Calculated properties

crystal	space group	case	theory	remark	result
hydroxylated α-Al2O3(0001) slab bearing 15.3 bridging OH per square nanometer of surface	-	band of the O-H stretch of OH bonded to two Al (the higher in wavenumber of 2 such; 2 modes per cell) at the reacting site before the step O-H* + Ru(EtCp)2 → O-Ru(EtCp)* + EtCpH, 1.4 nm² surface cell	rev-vdW-DF2	-	mean length of the stretching bonds 0.968 Å
MoP	P-6m2	free-standing 1.66 nm diameter [10-10] nanowire, 84 atoms per repeat, as Mo42P42	PBEsol on rescaled r2SCAN geometries	this method missed its lab check on elements' work functions	work function 4.38 eV
amorphous In-Ga-Zn oxide (In:Ga:Zn = 1:1:4)	-	O atom (bonded to 2 In and 2 Zn at 1.92 to 2.27 Å), defect-free, quenched sample 5	HSE06 on r2SCAN geometries	such values missed their lab check; a learned potential made the glass; the sign means little, as η is near 1	quadrupole coupling C_Q of ¹⁷O 3.09 MHz
an α-In2Se3-type monolayer of In2SeTe2 (Se-In-Te-In-Te from the bottom)	-	relaxed from a polar start, fourfold metal below and sixfold above	r2SCAN+rVV10	another form is lower than the polar one	lattice constant 4.216 Å
the reaction Mo(C6H6)2* → Mo(C6H6)* + C6H6* on Mo(110) precovered with 9.1 CO per nm²	-	1.75 nm² cell	RPBE//rev-vdW-DF2	the barrier may be too high, as the path starts above the reactants' lowest state; the path may rise further; any barrier to entering the layer is left out; only an estimate, as no saddle converged	energy of the transition state relative to the gas-phase reactant 1.88 eV
cubic rocksalt (B1) AlN with beryllium and tin substituting 12.5% and 12.5% of the cations, respectively	-	stress-free, Al36Be6Sn6N48 SQS supercell, one configuration	DFT (PBEsol)	not checked against measurements	lattice constant a 4.123 Å
cubic indium oxide	-	titanium dopant on an indium site adjacent to an indium vacancy defect, at In sites with 6 O neighbors (average 2.18 Å) and 6 O neighbors (average 2.19 Å), spin moment 1 μB in the +1 charge state and 0 μB in the 0 charge state	DD-r2SCAN	one charge is never the lowest (negative U); such values missed their lab check	vertical photoionization energy (electron release from charge 0) 2.70 eV
amorphous In-Ga oxide (In:Ga = 1:2)	-	O atom (bonded to 1 In and 2 Ga at 1.83 to 2.14 Å) (the lower in coupling of 2 such), defect-free, quenched sample 8	HSE06 on r2SCAN geometries	such values missed their lab check; a learned potential made the glass	quadrupole coupling C_Q of ¹⁷O 5.77 MHz
(101) surface of α-cristobalite SiO2 with 4.9 Q³ silanols/nm²	-	band of the O-H stretch of weakly hydrogen-bonded OH bonded to Si (the lower in wavenumber of 2 such; 2 modes per cell) at the reacting site after the step O-H* + RuCpEt(CO)2 → O-Ru(C5H5)(CO)2* + C2H6, 1.6 nm² surface cell	r2SCAN+rVV10	such values missed their lab check in r2SCAN+rVV10; the product may have lower forms	harmonic wavenumber (intensity-weighted mean) 3748 cm-1; harmonic wavenumber with D in place of H 2730 cm-1
Ta5N6	P63/mcm	Nb migration by the interstitial mechanism	r2SCAN meta-GGA	-	Bader charge of Nb (at the transition state) 1.76 e; magnetic moment of Nb (at the transition state) 0.48 μB; relaxation volume (at the transition state) 15.5 Å³; shortest Nb-N distance (at the transition state) 1.94 Å
4H-silicon carbide	-	vanadium dopant on a silicon site adjacent to interstitial fluorine, 4H polytype, charge -1, spin 1/2, on the hexagonal site of Si, about Cs symmetry, nucleus: Si with 1 F at 1.88 Å and 4 C at 1.91 to 1.94 Å, 3.08 Å from the atom with the most spin, mean of 2 alike	r2SCAN on HSE06 geometries	the isotropic part lacks core polarization	isotropic ²⁹Si hyperfine coupling a -31.7 MHz; axial ²⁹Si hyperfine coupling b (A∥ = a + 2b) -1.92 MHz
amorphous 2:1:1 indium-gallium-zinc oxide	-	O atom (bonded to 4 In; 3.65 Å from the defect) at interstitial H (charge -1; as a hydroxyl; nearest metals Zn at 2.6 Å, In at 2.7 Å, In at 3.0 Å, In at 3.1 Å and In at 3.1 Å)	r2SCAN meta-GGA	not checked against measurements; a learned potential made the glass; metals trap two of the electrons, and in HSE06 such forms are almost never as stable as charge +1; includes a lasting rearrangement of the glass; without the cell's charged background, about 0.2 eV higher per unit of positive charge; with the core hole its sign may differ	initial-state O 1s binding-energy shift (relative to its element's mean in the defect-free film) 0.03 eV; initial-state O 1s binding-energy shift (relative to the same atom without the defect) -0.01 eV
silicon-rich hydrogenated amorphous silicon nitride (SiN:H) with 13% H (modelled as Si52N56H16)	-	reaction Si-H + HBr → Si-Br + H2 of one molecule with one Si-H bond, at one 1.48 Å bond picked as typical, with the attacked Si bonded to 1 H, 2 N and 1 Si, and the leaving H to 1 Si	transition-state theory on r2SCAN+rVV10	not checked against measurements; the glass is a bond-switching model; other bonds change too; the highest of 3 saddles; rough, as the saddle's unstable mode wasn't resolved; a higher saddle may lie on the way; no tunnelling or back reaction	log10 of the rate per bond in s⁻¹ (in equilibrium with the gas at 1 bar, 400 °C) -9.2; log10 of the rate per bond in s⁻¹ (in equilibrium with the gas at 1 bar, 900 °C) -3.1
hydroxylated m-HfO2(-111) surface (OH coverage: 2.3 nm⁻² terminal, 2.3 nm⁻² bridging)	-	band of the wag of CH2 bonded to C and Si (mixed with the rock of CH3 bonded to C; one mode per cell) at the reacting site after the step O-H* + Si(nPr)Cl3 → O-Si(nPr)Cl2* + HCl, 1.3 nm² surface cell	rev-vdW-DF2	not checked against measurements; the product may have lower forms	infrared intensity (per cell, field normal to the surface) 0.4 km/mol
bare Si(111), with adatoms and rest atoms (2×2)	-	C atom (bonded to H and 2 C, and to Si of the surface; one of 2 alike) of intact adsorbed aniline, coverage 0.65 per nm²	HSE06 ΔSCF on r2SCAN+rVV10 geometries	the real surface's full reconstruction is left out	core-level C 1s binding energy (from the vacuum level of the adsorbate-free surface, calibrated to one measured line) 289.10 eV
the reaction Ir(CH2CHCHCH2)(Cp)* → Ir(CH2CHCHCH2)* + (Cp)* on Ir(211) precovered with 7.7 NH per nm²	-	1.82 nm² cell	rev-vdW-DF2	-	Ir-C distance in the transition state (breaking bond) 2.38 Å; magnitude of the transition state's imaginary frequency (rigid slab) 13 cm-1; net Bader charge on the adsorbate in the transition state -0.53 e; zero-point correction to the forward barrier -0.10 eV